According to DFT-PBEsol, the band of the bend of SiH bonded to Ge and two Si (2 modes per cell) beside the reacting site before the step B2H6(g) → BH3* + BH3(g) (at two bonded surface atoms (bare Ge and bare Ge)) on otherwise H-covered Si(110) (1.3 nm² cell) (remark: not checked against measurements) has an absolute IR intensity A per cell (E-field perpendicular to the surface) of 0.9 km/mol.
According to DFT-PBEsol, the band of the umbrella of CH3 bonded to N (6 modes per cell) at the reacting site after the step O-SiMe3* + Sn(NMe2)4 → O-Sn(NMe2)3* + SiMe3(NMe2) (earlier: SiMe3(NMe2) binds at O-H and loses NMe2 as HNMe2) on OH-terminated α-cristobalite SiO2(101) with 4.9 single Si-OH groups per nm² (lateral cell size 1.6 nm²) (remark: not checked against measurements; the product may have lower forms; rough, from few k-points) has an in-plane IR intensity per cell (x + y) of 14 km/mol.
At the DFT-PBEsol level, the band of the Hf-O stretch of O bonded to Hf and two Zn (mixed with the symmetric Zn-O stretch of O bonded to Hf and two Zn; one mode per cell) at the reacting site before the step O-HfCl3* + H2O → O-HfCl2(OH)* + HCl (earlier: HfCl4 binds at O-H and loses Cl as HCl) on amorphous InGaZnO4 with 6.9 OH per nm² (1.2 nm² cell) (remark: not checked against measurements; one small patch, and a learned potential made the glass; other bonds also changed, which the equation doesn't show) shows an absolute IR intensity A per cell (E-field perpendicular to the surface) of 69 km/mol.
At the DFT-PBEsol level, the band of the bend of OH bonded to two Al (the highest in wavenumber of 4 such; 4 modes per cell) at the reacting site after the step O-H* + MoF6 → O-MoF5* + HF on hydroxylated alpha-Al2O3 (0001) carrying 15.3 × 10¹⁴ bridging OH/cm² (lateral cell size 1.4 nm²) (remark: not checked against measurements; the product may have lower forms; rough, from few k-points) shows an in-plane IR intensity per cell (x + y) of 660 km/mol.